{"formula": "Sr₂MnTeO₆ (121)", "sg": "I4/m", "case": "outermost layer a half layer of Te, subsurface SrO", "xc": "r²SCAN+U", "μ_loc (topmost Mn atoms) [Bohr magnetons]": 3.09}
{"formula": "zinc-blende InP", "sg": "F-43m", "case": "Se on P's site next to Sn on In's site", "xc": "hybrid DFT (HSE06)", "E_b for Se_P• + Sn_In• -> (Se_P–Sn_In)•• (positive = bound) [eV]": -0.53, "E_b for Se_P• + Sn_In• + e⁻ -> (Se_P–Sn_In)• (positive = bound) [eV]": -0.42, "E_b for Se_P• + Sn_In• + 2 e⁻ -> (Se_P–Sn_In)× (positive = bound) [eV]": -0.34}
{"formula": "CuGaTeSe", "sg": "I4̄2d", "case": "random alloy", "xc": "r²SCAN+rVV10", "volume [Å3/atom]": 24.1}
{"formula": "W₂Se₃S (0001)", "sg": "P6̄m2", "case": "outermost layer Se, subsurface W, Se, Se, W, Se and S, from the bulk band edges", "xc": "r²SCAN+rVV10", "CBM depth below vacuum [eV]": 4.48}
{"formula": "SrEr2O4", "sg": "Pnma", "case": "(100) surface, ending in half a plane of Sr over O, from the bulk band edges", "xc": "DFT (r2SCAN)", "remark": "4f levels left out", "valence band maximum below the vacuum level [eV]": 3.73}
{"formula": "Y₀.₈₇₅Gd₀.₁₂₅VO₄", "sg": "I4₁/amd", "case": "random alloy", "xc": "DFT (r2SCAN)", "heat of formation [eV per atom]": -3.29}
{"formula": "bismuth platinate pyrochlore", "case": "O-site vacancy, 8a site at x = 0.12, y = 0.12, z = 0.12, in equilibrium with the competing phases the host would decompose into", "xc": "r²SCAN with HSE06 band edges", "remark": "further charges may be stable", "E_form (E_F at midgap) [eV]": 0.20}
{"formula": "NiPtF₆ (011̄2)", "sg": "R3̄", "case": "outermost layer a half layer of F, subsurface 2 F and NiPt, from the bulk band edges", "xc": "hybrid DFT (HSE06)", "valence band maximum below the vacuum level [eV]": 10.13}
{"formula": "Er2Ge2O7", "sg": "P41212", "case": "Cl on O's site, site 8b at 0.06 0.66 0.18", "xc": "hybrid DFT (HSE06)", "remark": "4f levels left out", "(+1/-1) thermodynamic transition level above the valence band edge [eV]": 4.32, "(+1/-1) thermodynamic transition level below the conduction band edge [eV]": 1.45}
{"formula": "CuInGeSe₄", "sg": "I4̄", "case": "substitutional Sb on the Ge site, defect formation energy minimized over growth conditions", "xc": "r²SCAN+rVV10 with HSE06 band edges", "E_form at the VBM (q = +1) [eV]": 0.19, "E_form at the VBM (q = 0) [eV]": 1.00, "E_form at the VBM (q = -1) [eV]": 1.90}
{"formula": "thortveitite-type scandium pyrogermanate", "case": "O-site vacancy, Wyckoff position 2c at (0, 0, 0.5)", "xc": "r²SCAN with HSE06 band edges", "remark": "further charges may be stable; The perfect crystal gains by a distortion that a defect or a carrier set off in another calculation, so it is probably unstable at 0 K, and these numbers are for the undistorted form", "(+2/0) thermodynamic transition level above the valence band edge [eV]": 3.03, "(+2/0) thermodynamic transition level below the conduction band edge [eV]": 3.30}
{"formula": "dicobalt carbide", "sg": "Pnnm", "xc": "DFT (r2SCAN)", "heat of formation [eV per atom]": 0.25, "experimental value": "formation enthalpy = 4 kcal/mol (orthorhombic, 298 K)"}
{"formula": "Ca₃SiO", "sg": "Imma", "case": "substitutional B on the Si site", "xc": "hybrid DFT (HSE06)", "acceptor ionization energy (0/-1) [eV]": 0.11, "(0/-1) thermodynamic transition level below the conduction band edge [eV]": 0.48}
{"formula": "gallium iodate (112̄0)", "sg": "P6₃", "case": "outermost layer a half layer of Ga, subsurface O", "xc": "DFT (r2SCAN)", "E − E_VBM of occupied surface states [eV]": 0.49, "E_CBM − E_SS (lowest unoccupied surface state) [eV]": 0.18, "scalar surface stress ½ Tr f (positive if tensile) [N/m]": -0.2}
{"formula": "holmium orthovanadate (110)", "sg": "I4₁/amd", "case": "outermost layer 2 O, subsurface HoV, from the bulk band edges", "xc": "hybrid DFT (HSE06)", "remark": "4f levels left out", "CBM depth below vacuum [eV]": 4.49}
{"formula": "lithium thioantimonite (100)", "sg": "Pna2₁", "case": "outermost layer S, subsurface Li", "xc": "DFT (r2SCAN)", "E − E_VBM of occupied surface states [eV]": 0.24, "scalar surface stress ½ Tr f (positive if tensile) [N/m]": -0.1}